DFT results

crystal & symmetry & system & functional & remark & work function Φ [eV] \\
\hline
tetragonal HfIr$_{5}$Ta$_{4}$(110) surface & #123 & d$_{slab}$ = 6.1 Å & HSEsol & - & 4.62 \\
orthorhombic CoFeNi(001) surface & #62 & d$_{slab}$ = 14.9 Å & optPBE-vdW & - & 4.42 \\
CsCu5Se3 & Pmma & (100) surface, 19.8 Å film & vdW-DF2 & - & 4.45 \\
orthorhombic N$_{2}$NbY(010) surface & #62 & d$_{slab}$ = 8.1 Å & r²SCAN & - & 3.40 \\
LiScAuAl & F-43m & (110) surface, 9.0 Å film & LDA & - & 3.20 \\
tetragonal Fe$_{2}$Ni$_{2}$PdPt(110) surface & #123 & d$_{slab}$ = 11.1 Å & HISS & - & 4.48 \\
monoclinic AuCa$_{2}$Pt(010) surface & #11 & d$_{slab}$ = 8.8 Å & GGA-PBEsol & - & 3.14 \\
tetragonal Cu$_{2}$MoPt$_{3}$(110) surface & #123 & d$_{slab}$ = 11.7 Å & vdW-DF & - & 4.92 \\
rhombohedral CoNi$_{3}$Pt(11$\bar{2}$0) surface & #160 & d$_{slab}$ = 6.4 Å & GGA-PBEsol & - & 4.80 \\
tetragonal As$_{2}$F$_{2}$OSr$_{2}$Ti$_{2}$(100) surface & #139 & d$_{slab}$ = 4.0 Å & GGA-PBEsol & - & 3.27 \\
monoclinic LaRuSi$_{2}$(010) surface & #11 & d$_{slab}$ = 10.2 Å & r²SCAN & - & 3.62 \\
trigonal AuBiCuSn(11$\bar{2}$0) surface & #156 & d$_{slab}$ = 4.4 Å & LDA & - & 4.56 \\
Sc2HfRu3 & P4/mmm & (101) surface, 12.1 Å film & HSE12 & - & 3.44 \\
Mo$_{4}$Zr & - & (100) thin film, ~7 Å thick ({210} of the parent cubic lattice), outermost Mo replaced by W & vdW-DF2 & - & 4.02 \\
Co$_{2}$Ni$_{7}$ & - & (11$\bar{2}$0) thin film, ~8 Å thick ({211} of the parent cubic lattice), outermost Ni replaced by Al & r²SCAN & - & 4.48 \\
Ti5TaIn4 & P4/mmm & (101) surface, 11.7 Å film & GGA-PBEsol & - & 3.88 \\
monoclinic AgCa$_{2}$GaN(001) surface & #11 & d$_{slab}$ = 7.4 Å & vdW-DF-C09 & - & 1.40 \\
cubic AlIrMgRh(110) surface & #216 & d$_{slab}$ = 4.3 Å & r2SCAN+SOC & - & 4.44 \\
CaPdCuGa & R3m & (11-20) surface, 4.3 Å film & GGA-PBEsol & doubtful & 3.85 \\
trigonal HfN$_{4}$Nb$_{2}$V(11$\bar{2}$0) surface & #156 & d$_{slab}$ = 7.4 Å & GGA-PBEsol & - & 3.85 \\
CuMgPd$_{2}$ & - & (110) thin film, ~11 Å thick, outermost Cu replaced by Mn & HSE06 & - & 4.21 \\
C$_{5}$Ti$_{6}$ & - & (110) thin film, ~9 Å thick, outermost Ti replaced by Nb & GGA-PBEsol & - & 3.00 \\
tetragonal Pd$_{2}$VZn(110) surface & #123 & d$_{slab}$ = 7.7 Å & MS-B86bl & - & 4.34 \\
tetragonal AsGeNb(100) surface & #129 & d$_{slab}$ = 10.7 Å & TASK & - & 4.08 \\
monoclinic S$_{10}$TaZr$_{4}$ & #12 & 2D slab, 2-layer slab & r2SCAN+D3(BJ) & - & 5.38 \\
orthorhombic TeTi(100) surface & #62 & d$_{slab}$ = 10.1 Å & GGA-PBEsol & - & 4.56 \\
Y6CSe3S2 & C2/m & (010) surface, 11.6 Å film & optB86b-vdW & - & 3.12 \\
rhombohedral AuBaGa$_{2}$(11$\bar{2}$0) surface & #166 & d$_{slab}$ = 6.6 Å & GGA-PBEsol & - & 3.28 \\
SrCa2Au3 & P4/mmm & (110) surface, 12.9 Å film & HISS & - & 2.79 \\
Mg2LaZn2Sn2 & R-3m & (11-20) surface, 11.7 Å film & r²SCAN & - & 3.76 \\
tetragonal Ge$_{2}$ScY$_{2}$(100) surface & #127 & d$_{slab}$ = 10.9 Å & r2SCAN+SOC & - & 3.04 \\
tetragonal CoSn$_{2}$(100) surface & #140 & d$_{slab}$ = 6.3 Å & r2SCAN+rVV10 & - & 4.30 \\